Simulation summary

crystal  system  method  remark  log10[uptake rate on Cu(111) / uptake rate on ZrO2] at 150 °C  log10[uptake rate on Cu(111) / uptake rate on ZrO2] at 250 °C
clean Cu(111) vs. hydroxylated m-ZrO2(-111) with 4.5 bridging OH/nm²  initial uptake of tetrakis(dimethylamido)zirconium after the inhibitor bis(dimethylamino)dimethylsilane (100 Pa; a full layer wherever it stays), under 10 Pa of precursor  transition-state theory on optB88-vdW//r2SCAN+rVV10 (no better than guessing on published processes)  r2SCAN+rVV10 missed its lab check on sticking probabilities; first steps on ideal surfaces, not a film's selectivity; this approach missed its lab check on selectivity; uptake on Cu(111) may be too high; uptake on ZrO2 may be too low  51.3  43.8